Simulation summary

Ga2PoSe2 (space group I41md) by r²SCAN+rVV10 -> Se 4p-band center vs. VBM (occupied states) -2.94 eV